Simulation summary

LAK on r2SCAN geometries run on In-Ga-Zn oxide (amorphous, 2:1:1 metal atomic ratio), O atom (neighbours Ga at 1.88 Å (which has 4 O), Ga at 2.01 Å (4 O), Zn at 2.07 Å (4 O), In at 2.24 Å (5 O); 2.52 Å from the defect) at an O vacancy (charge +2; the missing O was bonded to 2 Ga and 1 Zn; nearest metals Ga at 1.8 Å, Zn at 1.9 Å, Ga at 2.7 Å, Ga at 2.7 Å and Ga at 3.4 Å) (remark: such values missed their lab check; a learned potential made the glass) finished: quadrupole coupling C_Q of ¹⁷O = 3.15 MHz, field-gradient asymmetry η = 0.60
PBE0-D3(BJ)//ωB97X-D3(BJ) run on post-reaction complex for the gas-phase ligand metathesis WH(CH3)5 + AlH3 → WH2(CH3)4 + AlH2(CH3), spin multiplicity 1 (remark: not checked against measurements) finished: enthalpy at 298 K relative to the separated reactants = -215.5 kJ/mol
r2SCAN+rVV10//rev-vdW-DF2 run on CH3C(CH3)NCCH2 adsorbate on a Ni/Si-terminated NiSi(010) slab (bulk axes b < a < c) (remark: the same calculation in rev-vdW-DF2 missed its lab check) finished: formation energy (against CH4(g), NH3(g) and H2(g)) = 4.18 eV
DD-r2SCAN + one-dimensional multiphonon theory with HSE06 coupling run on w-aluminum nitride, S incorporated on the N sublattice (S_N), total magnetic moment 0 μB for q = +1 and 1 μB for q = 0 (remark: from an extrapolated curve; other routes probably dominate; near or past the s-wave limit, so it only shows fast capture; such values missed their lab check badly, and real capture can be far faster) finished: direct multiphonon capture cross-section at 300 K (electron capture at charge +1) = 6e-13 cm²
rev-vdW-DF2 run on (2×1)-reconstructed Si(100) surface with each dimer atom capped by a single H, band of the skeletal bend at Mo bonded to three N and Si (mixed with the motion of the slab's own bonds; the lower in wavenumber of 2 such; one mode per cell) at the reacting site after the step Si-H* + Mo(NtBu)2(NMe2)2 → Si-Mo(NtBu)2(NMe2)* + HNMe2, in-plane cell area of 1.2 nm² (remark: the product may have lower forms; less sure, as it couples to atoms that were held) finished: harmonic wavenumber = 308 cm-1
r2SCAN+rVV10 run on FeCl2(10-14), top Fe atom (originally bonded to 5 Cl) carrying 1 I (the surface has 1 Cl fewer), 1.50 nm² cell finished: Bader charge of the Fe atom = 1.24 e, outward displacement of the Fe atom = 0.07 Å, length of the Fe atom's shortest bond to the surface = 2.32 Å, number of the Fe atom's remaining bonds to the surface = 4
r2SCAN+rVV10 run on hydroxylated monoclinic ZrO2(001), with 7.5 bridging OH per nm², after replacing 7.5 OH per nm² by Cl, 1.07 nm² cell finished: shift of the vacuum level from the unmodified surface (against the potential deep in the slab) = 1.01 eV
RPBE + harmonic transition-state theory on rescaled r2SCAN geometries and vibrations run on hexagonal niobium mononitride (space group P-6m2), migration of the F interstitial, in the direction of most rapid transport, [001] (remark: not checked against measurements) finished: log10 of the diffusivity in m²/s (100 °C) = -42.8, log10 of the diffusivity in m²/s (400 °C) = -26.4, log10 of the diffusivity in m²/s (800 °C) = -18.8, activation energy of diffusion (Arrhenius slope at 400 °C) = 2.73 eV, log10 of the diffusion prefactor D0 in m²/s (400 °C) = -6.0
r2SCAN on r2SCAN+rVV10 geometries run on bare, unpassivated (110) In0.5Ga0.5As, reacted NF3 (split into F2N (on As) and F (on Ga and In)), adsorbed at a surface density of 0.69 × 10¹⁴ per cm² (remark: the alloy is an ordered stand-in; other products may be lower) finished: shift of the vacuum level by the adsorbate (relative to the adsorbate-free surface) = 0.43 eV
ωB97M-V/SMD//B3LYP-D4 with no outer waters run on aqueous [TeF4(OH)]⁻, distorted square pyramidal, singlet finished: HOMO energy = -10.406 eV, LUMO energy (may be a diffuse state) = 0.694 eV, continuum solvation energy = -244.1 kJ/mol, dipole moment (about the center of mass) = 3.05 D
B3LYP-D4/C-PCM with no outer waters run on aqueous [Cu(C3H4N2)3(H2O)2]²⁺ ion, square pyramidal, doublet, ligand bound by 3 ring N, protonated at ring N ×3; ligand, in any protonation state: imidazole finished: O-H bond length of the most positive H = 0.971 Å, zero-point energy = 706.9 kJ/mol, coordination number of Cu = 5
r2SCAN molecular dynamics run on hydroxylated α-Al2O3(0001), with 15.3 bridging OH per nm², one impact of a neutral 25 eV Ar atom, incident along the normal, aimed at a point 0.1 Å from the highest Al atom, on a line that passes 1.63 Å from H 0.8 Å above the top and 1.67 Å from H 0.8 Å above the top, slab at 0 K (remark: the total energy wasn't well conserved; one trajectory, not a mean) finished: kinetic energy of the atoms that stay (at the run's end, after 205 fs) = 5.77 eV, gain in potential energy (at the run's end, after 205 fs) = 7.04 eV, energy carried off by the damping that stands for the surrounding solid (at the run's end, after 205 fs) = 7.51 eV